First-principles data

Compound	Symmetry	Theory	Remark	Formation energy [eV/atom]
PtPdSe<sub>4</sub> (platinum palladium selenide)	P2<sub>1</sub>/c	PBE	doubtful: it includes the strain energy of another functional's geometry	-0.26
Ga4Al2P3Sb2As	Cm	PBEsol	doubtful: it includes the strain energy of another functional's geometry	-0.28
intermetallic Au<sub>2</sub>AgSn	P-6m2	PET-OMAD-S (machine-learned potential)	-	0.00
ScAlO3	C2/m	LDA	doubtful: it includes the strain energy of another functional's geometry	-3.60